Simulation summary

At the GGA-PBEsol level, the band of the bend of OH bonded to two Zn (the higher in wavenumber of 2 such; one mode per cell) at the reacting site after the step O-MoO2Cl* + H2O → O-MoO2(OH)* + HCl (earlier: MoO2Cl2 binds at O-H and loses Cl as HCl) on amorphous InGaZnO4 with a surface OH density of 6.9 nm⁻² (cell area 1.2 nm²) (remark: not checked against measurements; one small patch, and a learned potential made the glass; the product may have lower forms; rough, from few k-points) shows an integrated IR absorption intensity per cell, summed over both in-plane polarisations of 69 km/mol.
At the HSE06 on r2SCAN+rVV10 geometries level, R3c LiNbO3 with a 180° domain wall on (10-10) (X wall, -3% biaxial strain in the (0001) plane) (remark: not checked against measurements; the cell's two walls differ) shows an activation energy per unit area for moving the entire domain wall one step of 32.2 mJ/m².
At the binary-encounter-Bethe (BEB) theory on Hartree-Fock orbitals with an ωB97M-V threshold level, gaseous GeH3(OH) (name: hydroxygermane) (remark: this method missed its lab check) shows a maximum total ionisation cross section by electron impact of 6.05 Å².
At the r2SCAN ΔSCF on r2SCAN+rVV10 geometries level, a surface Ga atom (bonded to 3 N, and to C of the adsorbate; 1.7 Å below the adsorbate-free surface's top heavy atom) beside reacted CO (turned into CH2NO (with NH2 from the slab, on Ga)) on GaN(10-10), with one NH2 on each top Ga and one H on each top N (coverage 1.01 per nm²) (remark: its lab check passed, but had no case like this; other products may be lower) shows a Ga 2p3/2 CLS relative to the substrate component of 0.09 eV, a Ga 2p3/2 initial-state shift vs. the substrate line of 0.06 eV and a final-state (screening) contribution to the Ga 2p3/2 binding energy shift from the substrate line of 0.03 eV.
At the HSE level, the F-S pair (F_i–S_O) in alpha-quartz silicon(IV) oxide (charge 0, spin 1/2, about C1 symmetry, nucleus: O with 2 Si at 1.61 to 1.62 Å, 3.19 Å from the atom with the most spin) shows an a_iso(¹⁷O) of -5.96 MHz, an anisotropic part b of the ¹⁷O hyperfine interaction (A∥ = a_iso + 2b) of -1.54 MHz, a nuclear quadrupole coupling constant of ¹⁷O of -5.45 MHz, an electric field gradient asymmetry parameter of 0.21, a net spin within the atom's Voronoi cell of 0.013 electrons and a s-projected spin magnetization within the atom's PAW sphere of 0.001 electrons.
According to PW6B95-D3(BJ)//ωB97X-D3(BJ), the complex between the products Pt(CH3S)F5 and HF of the gas-phase PtF6 + CH3SH protolysis (spin triplet) (remark: not checked against measurements; strong spin-orbit coupling is left out) has an enthalpy at 298 K with respect to the infinitely separated reactants of -298.7 kJ/mol.
At the HSE06 on r2SCAN geometries level, an extra Sb atom in amorphous AlN (charge +3, Fermi level at mid-gap, mean over cells' lowest sites) (remark: not checked against measurements; a learned potential made the glass) shows a solution energy with a gas-phase Sb atom as reference of 1.61 eV.
At the r2SCAN ΔSCF level, a Ga atom (neighbours O at 1.80, 1.80 and 1.83 Å; H at 1.69 Å; nearest metal Ga at 3.04 Å; 1.69 Å from the defect) at an O vacancy holding two H (charge +2; as one H on metal and a hydroxyl; the missing O was bonded to 2 Ga and 1 Zn; nearest metals Ga at 1.8 Å, Ga at 1.9 Å, Zn at 2.6 Å, Zn at 3.2 Å and Ga at 3.4 Å) in amorphous In-Ga-Zn-O (In:Ga:Zn = 1:3:6) (remark: not checked against measurements; a learned potential made the glass; without the cell's charged background, about 0.2 eV higher per unit of positive charge) shows a ΔE_B(Ga 2p) with respect to the pristine-film Ga average of 0.23 eV.
According to r²SCAN, an excess Hf atom in non-crystalline Ta75Si25 (largest-void insertion with ionic relaxation, mean of the per-site values) (remark: not checked against measurements; a learned potential made the glass) has a solution energy relative to bulk Hf of 1.70 eV.
At the r2SCAN on HSE06 geometries level, B on Si's site next to Cl on C's site in 4H-SiC (space group P63mc) (4H polytype, charge -1, spin 1/2, on the hexagonal site of C and the quasi-cubic site of Si, about C1 symmetry, nucleus: C with 4 Si at 1.83 to 1.90 Å, 1.83 Å from the atom with the most spin) (remark: in a test radical the isotropic part was over 25% off the all-electron value) shows a ¹³C isotropic hyperfine parameter a_iso of 25.9 MHz and a dipolar ¹³C hyperfine coupling constant T (A∥ = a_iso + 2T) of 2.31 MHz.
At the rev-vdW-DF2 level, the reaction Hf(MeCp)* → Hf* + (MeCp)* on Si-terminated HfSi(210) (axes b < c < a) (remark: this method puts whole depositions too far uphill) shows a ΔE_rxn (species adsorbed separately) of 1.47 eV.
At the rev-vdW-DF2//r2SCAN+rVV10 level, the Cu(100) surface carrying 7.9 adsorbed fluorine atoms per nm², with no termination before adsorption (1.01 nm² surface cell) (remark: r2SCAN+rVV10 missed its lab check on level shifts) shows a φ of 6.88 eV and a work function shift with respect to the unmodified surface of 2.12 eV.
According to binary-encounter-Bethe (BEB) theory on G0W0 levels//ωB97X-D3(BJ), gaseous ZrCpF (name: (cyclopentadienyl)fluorozirconium) (remark: not checked against measurements) has a total cross section for ionization by electron impact at 8 eV of 0.675 Å², a total cross section for ionization by electron impact at 10 eV of 1.60 Å², a total cross section for ionization by electron impact at 12 eV of 2.83 Å², a total cross section for ionization by electron impact at 15 eV of 4.81 Å², a total cross section for ionization by electron impact at 20 eV of 8.52 Å² and a total cross section for ionization by electron impact at 30 eV of 13.6 Å².
At the r²SCAN level, a silicon dangling bond backed by two Si and one O near the interface of SiO2 on Si0.75Ge0.25(001) biaxially strained to Si (0.7 Å into the Si0.75Ge0.25 from interface 2, total charge 0, reaction: Si• + H2O → Si-OH + H) (remark: one path at one site in one model; the bonds that change differ from those named; the released atom ends up bonded, not free; only one step of a longer route, starting from an intermediate; not checked against measurements) shows a ΔE_TS vs. DB⁰ + H2O(g) of 0.81 eV.
According to HSE06+D3(BJ)//r2SCAN+rVV10, an isolated Bi atom adsorbed on the clean α-Al2O3(0001) surface (remark: the same calculation in r2SCAN+rVV10 missed its lab check on metal adatoms) has an E_ad, free-atom reference (negative for exothermic adsorption) of -1.045 eV.
According to optB86b-vdW on r2SCAN geometries, vacancy-assisted Mo migration in cubic ruthenium monoaluminide (RuAl) (space group Pm-3m, cubic) (starting from Mo_Ru + V_Ru, lowest-energy pair with Mo moved to the Al site) (remark: not checked against measurements; the host rearranges differently round the pair and the lone vacancy) has an E_b(solute–vacancy), with E_b > 0 for attraction of 0.37 eV.